DFT results

According to GGA-PBE, Mn₂PBr [R3m, No. 160] (remark: not the ground state) has a V/N of 25.3 Å^3/atom.
At the vdW-DF-cx level, MoWN₂Cl₂ [P-6m2, No. 187] shows a V/N of 13.6 Å^3/atom.